formula & space group & system & functional & result \\
\hline
Ba2ScNbO6 & P4/mmm & -3% (001) biaxial strain & r2SCAN & strain-induced change in total energy 31.67 meV atom⁻¹; mean in-plane normal stress in the tension-positive convention -12.35 GPa \\
niobium oxide trichloride & P-42_1m & uniaxial [100] strain of +3.6% & PET-OMat-S+D3(BJ) (machine-learned potential) & strain-induced change in total energy 0.906 meV atom⁻¹; axial stress under uniaxial loading (tensile positive) 0.308 GPa \\